Computed values

Task: estimate the DD-RSH-CAM result for CaHfSi2O7 (C2).
Answer: calculated band gap 9.05 eV

Task: estimate the HSE06 result for MoPt2 (Immm) (remark: without LO-TO splitting).
Answer: highest zone-center phonon 188 cm-1